{"formula": "P42/nmc tetragonal HfO2, Ho on 12.5% of cation sites, compensating O vacancies on 3.12% of O sites", "case": "zero pressure, one Hf28Ho4O62 SQS", "xc": "r²SCAN+rVV10", "remark": "the tetragonal cell is distorted, and is tetragonal only on average; the cell is held, and may deform if free", "mean Z* of Ho [e]": 3.97, "mean Z* of Hf [e]": 5.20, "mean Z* of O [e]": -2.60}